Compound & Case & Functional & Remark & Result \\
\hline
α-cristobalite SiO2(101) with 4.9 single silanols per nm² & etch step (*O)3SiF + FNO(g) → (*O)2SiF2 + *ONO (FNO breaking the Si-O back bond), 1.63 nm² cell & RPBE//r2SCAN+rVV10 & r2SCAN+rVV10 missed its lab check on barriers; a lower path may exist & barrier height measured from the adsorbed state 1.34 eV; energy of the TS referenced to the separated reactants 1.21 eV; reverse activation barrier, Ea,rev 0.04 eV \\
Ge(100)-2×1 with the dangling bond of every dimer atom saturated by one F & etch step Br2(g) → Br (on a further Ge and a further Ge) + Br (on the site's own Ge), with the surface's Ge-Ge parted, and Ge-F formed (the first reaction of Br2 near the Ge-Ge back bond of (*Ge)2GeF2; once the site has reacted with 1 F2), in-plane cell area of 1.28 nm² & rev-vdW-DF2//r2SCAN+rVV10 & r2SCAN+rVV10 missed its lab check on barriers; another bond may react more easily & barrier height ΔE‡ above the adsorbed pre-reaction complex 0.24 eV; ΔE‡ measured from the separated reactants -0.01 eV; reverse activation barrier 1.38 eV; overall energy barrier (largest rise from any state to a later one) 0.24 eV \\
Si(100) 2×1 with both atoms of every dimer bearing one H & etch step (*Si)SiBr3 + Br(g) → *Si• + SiBr4(g) (Br• breaking the last Si-Si back bond; once the site has reacted with 2 HBr), cell area 1.18 nm² & RPBE//r2SCAN+rVV10 & r2SCAN+rVV10 missed its lab check on barriers; a barrierless path may exist; semilocal DFT tends to lower or remove radicals' barriers; the path was followed in a higher electronic state & barrier height measured from the adsorbed state 0.73 eV; reverse activation energy from the adsorbed products 2.77 eV \\
a-Al2O3 surface, F surface density 7.2 nm⁻² & ligand transfer F* + AlCl2(CH3) → Cl* + AlFCl(CH3), which hands Cl to a top Al atom (originally bonded to 2 O and 2 F), cell area 1.11 nm² & rev-vdW-DF2//r2SCAN+rVV10 & r2SCAN+rVV10 missed its lab check on barriers; a higher saddle may lie on the way; one patch of a glass that a learned potential made; the surface is metastable, as it has a lower form & barrier height measured from the adsorbed state 0.57 eV; energy of the TS referenced to the separated reactants -1.08 eV; reverse activation energy from the adsorbed products 0.17 eV; overall activation energy with desorption included, taken as the largest climb from any state to a later one 1.64 eV \\